Crystal  Space group  System  Theory  Remark  Result
(100)-oriented SrZn2InGa surface  I4mm  slab thickness = 4.4 Å  PET-OMat-S (machine-learned potential)  -  surface energy 0.7 J/m^2
(10-10)-oriented CoPdSb2 surface  P-3m1  slab thickness = 10.3 Å  r2SCAN+rVV10  -  electron work function 4.8 eV
CoAl  P3m1  (11-20) surface, 8.0 Å film  PBEsol  -  electron work function 4.2 eV
Na3H2I  -  (100)-oriented film, ≈9-Å-thick layer, indices in the ordered crystal's lattice basis  LDA  -  calculated direct band gap 3.413 eV
ScRuGa3  Pm-3m  Zn substituting for Ga (14-fold site), 1 in 18  PBEsol  doubtful  energy of substitution 0.3 eV
NiN2S2  C2/m  P substituting for S, 12.5% P  HSE06+D3(BJ)  doubtful: the cell isn't fully relaxed  calculated E_LUMO − E_HOMO 0.000 eV
WSi2O6  C2/c  Mo(W) center, 1/4 substitution  r2SCAN  -  a-axis length 9.866 Å; b 8.530 Å; unit-cell parameter c 5.111 Å; average distance from the impurity site to the 6 nearest atoms 2.062 Å; volumetric strain based on volume per atom 0.016 %
Pt2CuAl3  P-4m2  -  HISS  -  density of states within about 0.4 eV of the Fermi energy 0.304 states/eV per atom
SrMg5Te6  C2/m  -  HSE06  -  calculated band gap 1.6 eV
Pd5CuSn2  Pbam  V(Sn)^0 center, calculated in a cell of 32 atoms  PBEsol  -  density of states within about 0.4 eV of the Fermi energy 0.287 states/eV per atom
TiTa6Nb2  P-3m1  -  r2SCAN  -  calculated band gap 0.0 eV
Sr2RuAlO6  Fm-3m  Na(Sr) center, 1/8 substitution  PBEsol+DMFT  not the ground state  maximum PM-phase persistent d-shell moment 2.028 μB; largest instantaneous d-shell magnetic moment 2.452 μB
InGe6Te8  R-3  nanosheet, 2 layers thick  r2SCAN+rVV10  -  density of states within about 0.2 eV of the Fermi energy 0.524 states/eV per atom
(101)-oriented Zr5Ru4Ni surface  P4/mmm  slab thickness = 9.5 Å  LDA  -  electron work function 3.3 eV
Sn2Ge8SeS5Te4  Amm2  -  PET-MAD-S 1.6 (machine-learned potential)  doubtful: the cell and its end members may not have kept one structure  mixing enthalpy with respect to I4mm SnGe4Se3Te2 and I4mm SnGe4S3Te2 -0.447 meV per atom
(11-20)-oriented Na4CdAs2 surface  R-3m  slab thickness = 10.2 Å  HSE06  -  E_vac − E_VBM 3.9 eV
SnHgS2  P-1  (110) surface, 9.2 Å film  r2SCAN  -  electron work function 4.8 eV
RuNi8  I4/mmm  (110) surface, 10.5 Å film  HSE06  doubtful: the cells may be in different spin or electronic states, so their differences needn't come from the stated change  density of states within about 0.2 eV of the Fermi energy 0.216 states/eV per atom; spin polarisation of the electronic states near the Fermi level 16.11 %
Zr5MnSb3  P63/mcm  W(Zr) center (8-fold site), 1/20 substitution  PBEsol  -  energy of substitution 2.5 eV
(100)-oriented Sc2Se2Te surface  Immm  slab thickness = 3.9 Å  HSEsol  -  calculated direct band gap 2.161 eV
Pd6Al5  C2/m  -  r2SCAN  -  a-axis length 7.268 Å; b 12.91 Å; unit-cell parameter c 4.311 Å
(010)-oriented K2HgCl4 surface  C2/m  slab thickness = 10.4 Å  LDA  -  conduction band minimum below the vacuum level 4.6 eV
ZrVTe4  -  neutral Te vacancy (next to 1 V and 2 Zr) in a sheet, 36-atom cell, from the pure elements  PBEsol  -  defect formation energy 1.9 eV
ZrTiSe4  P2/m  Nb(Zr) center, 1/4 substitution  HSEsol  -  density of states within about 0.4 eV of the Fermi energy 0.280 states/eV per atom
CdHgZn2Te4  Pmm2  V(Zn)^0 center, 32-site supercell, all Δμ = 0 relative to the elemental phases  r2SCAN  doubtful  defect formation energy 2.3 eV
In6AlSb7  I-4m2  Ga substituting for In (site 1 of 3), 1 in 12  r2SCAN  -  a-axis length 4.573 Å; unit-cell parameter c 45.31 Å; average distance from the impurity site to the 4 nearest atoms 2.684 Å; volumetric strain based on volume per atom -1.395 %
HgZnSe2  P-4m2  Br substituting for Se, 1 in 16  r2SCAN+D4  doubtful: it includes the strain energy of another functional's geometry  energy of substitution 0.4 eV
ScSb5Se6Te3  Cm  nanosheet, 2 layers thick  r2SCAN+D3(BJ)  -  cleavage energy E_cl 0.4 J/m^2
(100)-oriented CoPt3Ni2 surface  C2/m  slab thickness = 12.9 Å  LDA  doubtful: it includes the strain energy of another functional's geometry  surface energy 2.4 J/m^2
LaIrO4  P21/c  Ru(Ir) center, 1/4 substitution  r2SCAN  doubtful: the cells may be in different spin or electronic states, so their differences needn't come from the stated change  density of states within about 0.4 eV of the Fermi energy 0.304 states/eV per atom
Ti4CuAl5  P3m1  V(Al)^0 center (site 5 of 5), calculated in a cell of 40 atoms  vdW-DF2  -  density of states within about 0.4 eV of the Fermi energy 0.823 states/eV per atom
Zr2InAl  I-4m2  (100) surface, 4.1 Å film  r2SCAN  -  avg. NN distance r_NN 2.829 Å; film thickness t from the outermost nuclear positions 2.409 Å; smallest interatomic separation 2.754 Å